Crystal & System & Functional & Remark & Harmonic band position averaged over modes with intensities as weights [1/cm] \\
\hline
(101) surface of α-cristobalite SiO$_2$ with 4.9 Q³ silanols/nm² & band of the C-C stretch of CH3 bonded to C (the lower in wavenumber of 2 such; 2 modes per cell) at the reacting site after the step O-SiMe3* + [AlMe2(OiPr)]2 → O-Al2Me3(OiPr)2* + SiMe4 (earlier: SiMe3(NMe2) binds at O-H and loses NMe2 as HNMe2), 1.6 nm² cell & DFT (PBEsol) & such values missed their lab check in r2SCAN+rVV10; the product may have lower forms & 839 \\